DFT results

## Al4N2AsSb (space group P-4m2, #115)
DFT-PBEsol results
Im(ñ) at 589 nm: 1.236
index of refraction at 193 nm: 1.747
Im(ñ) at 193 nm: 2.217

## CsNbN2 (space group Fd-3m, #227)
DFT-PBEsol results
remark: doubtful: two programs disagree under PBEsol
Im(ñ) at 589 nm: 0.701

## Mo2Ni7 (space group C2/m, #12)
DFT-r2SCAN results
remark: doubtful: two programs disagree under PBEsol
Im(ñ) at 589 nm: 4.946

## SnAsS3 (space group C2/m, #12)
rev-vdW-DF2 results
remark: doubtful
Im(ñ) at 589 nm: 1.373
index of refraction at 193 nm: 1.475

## palmierite-type Ba3V2O8, +1% [1-100] uniaxial strain
rMGGAC results
Im(ñ) at 589 nm: 0.000

## Pt4NiCu5 (space group P4/mmm, #123), biaxially strained by +2% in the (001) plane
DFT-PBEsol results
remark: doubtful
Im(ñ) at 589 nm: 3.612

## WAs (space group Pnma)
DFT-PBEsol results
remark: doubtful: two programs disagree under PBEsol
Im(ñ) at 589 nm: 2.785

## CoPS (space group Pca2_1, #29)
DFT-HSE06 results
remark: doubtful: two programs disagree under PBEsol
Im(ñ) at 589 nm: 0.000